{"compound": "a-InGaZnO4 at a low density of 5.24 g/cm³", "system": "O atom (bonded to 1 In, 1 Ga and 1 Zn; 2.50 Å from the defect) at interstitial H (charge +1; as a hydroxyl; nearest metals Ga at 2.4 Å, Zn at 2.5 Å, In at 2.9 Å, Zn at 2.9 Å and Zn at 3.0 Å)", "method": "HSE06 on r2SCAN geometries", "remark": "such values missed their lab check; a learned potential made the glass; includes a lasting rearrangement of the glass", "oxygen-17 quadrupolar coupling C_Q [MHz]": 5.03}